amorphous HfO₂ with 6.7 OH per 100 Å² of surface, reaction [C6H5N]H* + Y(MeCp)3 → [C6H5N]Y(MeCp)2* + MeCpH (Y(MeCp)3 = tris(methylcyclopentadienyl)yttrium) at a full inhibitor layer of aniline (bound by aniline + OH* → C6H6N* + H2O; 4.2 per nm²), at a gas pressure of 10 Pa, in a 1.19 nm² simulation cell; transition-state theory on optB88-vdW//r2SCAN+rVV10 (remark: not checked against measurements; from a constrained structure, not a true saddle; one patch of a glass that a learned potential made; the final products' energy is unknown; with estimated vibrations); log10 of the net rate per site in s⁻¹, ignoring competing reactions (150 °C) -33.8; log10 of the net rate per site in s⁻¹, ignoring competing reactions (250 °C) -28.0; log10 of the net rate per site in s⁻¹, ignoring competing reactions (350 °C) -24.0